r2SCAN+rVV10 gives C7H3CdNO4 (P21/c) a m*_h,b of 3.0 mₑ, a hole mass 8° off the a-axis of 6.5 mₑ and a hole effective mass at 8° from the normal to the ab plane of 35 mₑ. r2SCAN gives hexagonal Be3 O4 Sr1 (#190) an effective hole mass parallel to the ab plane of 3.2 mₑ and a hole effective mass along the c axis of 1.1 mₑ. r2SCAN+rVV10 predicts that monoclinic Ge2 Na4 Pb1 Te6 (#5) has a hole effective mass m_h* at 15° to the [101] axis of 0.65 mₑ, a m*_h,b of 1.2 mₑ and a hole effective mass m_h* at 9° to the [101̄] axis of 2.5 mₑ. r2SCAN+rVV10 gives monoclinic Na2 Se3 Tl2 (#12) a hole effective mass at 22° from the normal to the ab plane of 0.25 mₑ, a m*_h,b of 1.4 mₑ and a hole effective mass along [101̄] of 2.9 mₑ. r2SCAN+rVV10 predicts that monoclinic In1 Li1 S1 Te1 (#9) has an effective hole mass along a direction tilted 6° from the c axis of 0.31 mₑ, a m*_h,b of 2.3 mₑ and an effective mass of holes at 6° to the bc-plane normal of 5.7 mₑ. r2SCAN gives monoclinic Nb2 O7 Sr2 (#12) a hole effective mass at 35° from the normal to the ab plane of 1.5 mₑ, a hole mass 35° off the a-axis of 3.8 mₑ and a m*_h,b of 4.2 mₑ. r2SCAN+rVV10 gives tetragonal Ag1 Pu1 Te2 (#113) an effective hole mass parallel to the ab plane of 1.0 mₑ and a hole effective mass along the c axis of 0.71 mₑ. r2SCAN gives monoclinic I1 O7 Sr3 (#8) an effective mass of holes at 5° to the bc-plane normal of 7.2 mₑ, a m*_h,b of 9.5 mₑ and an effective hole mass along a direction tilted 5° from the c axis of 18 mₑ. r2SCAN+rVV10 predicts that monoclinic C₆H₁₆I₄N₂Pb (#14) has a m*_h,b of 0.43 mₑ, a hole effective mass along the c axis of 0.51 mₑ and a m_h* normal to the bc plane of 11 mₑ. r2SCAN+rVV10 predicts that orthorhombic Cl3 O1 P1 (#62) has a m*_h,b of 2.7 mₑ, an effective hole mass parallel to a of 3.5 mₑ and a hole effective mass along the c axis of 13 mₑ. r2SCAN+rVV10 gives rhombohedral I6 In2 K1 Pm1 (#146) an effective hole mass parallel to the ab plane of 0.85 mₑ and a hole effective mass along the c axis of 1.8 mₑ. r2SCAN+rVV10 predicts that C11H14N2O3 (P1) has an effective hole mass at 10 degrees from the direction perpendicular to the a–c plane of 1.5 mₑ and a hole mass 6° off the a-axis of 11 mₑ.